DFT results

According to r2SCAN, a TiW₄C₅(011̄8) slab (R3̄m, rhombohedral) has a work function of 5.0 eV.
At the r2SCAN level, a Nb₃Al₂C₂(114) slab (I4/mmm, tetragonal) shows a work function of 3.9 eV.
At the PBEsol level, the (201) surface of LiTiV2N4 (Cmmm) shows a work function of 3.8 eV.
According to r2SCAN+rVV10, an AcO(011̄4) slab (P3̄m1, trigonal) has a work function of 2.2 eV.
At the r2SCAN level, a ScMo₃(331) slab (Fm3̄m, cubic) shows a work function of 3.9 eV.
According to r2SCAN, a Pd₃Ga(303̄1) slab (P6₃/mmc, hexagonal) has a work function of 4.8 eV.
At the r2SCAN level, a V₆TcRu(211) slab (I4/mmm, tetragonal) shows a work function of 3.8 eV.
At the r2SCAN level, a TiCoGe(110) slab (F4̄3m, cubic) shows a work function of 4.2 eV.
At the r2SCAN+rVV10 level, a VTc₂Sb(110) slab (Fm3̄m, cubic) shows a work function of 4.4 eV.
At the r2SCAN level, a MnCoGe₂(100) slab (P2₁, monoclinic) shows a work function of 4.7 eV.
According to r2SCAN, a Sm₄RhSn₄(101̄) slab (C2/m, monoclinic) has a work function of 2.9 eV.
According to r2SCAN+rVV10, an AgAu₃Bi₂(202̄5) slab (R3̄m, rhombohedral) has a work function of 4.5 eV.
According to r2SCAN, a NiIr₇(110) slab (Fm3̄m, cubic) has a work function of 5.0 eV.
At the r2SCAN+rVV10 level, a Cu₃Be₃AlSiTe₈(110) slab (P4̄, tetragonal) shows a work function of 5.2 eV.
According to r2SCAN, the (131) surface of Zr6C5O (C2/m) has a work function of 3.1 eV.
At the r2SCAN level, a HfZr₄Ge₃(211) slab (I4/mcm, tetragonal) shows a work function of 3.2 eV.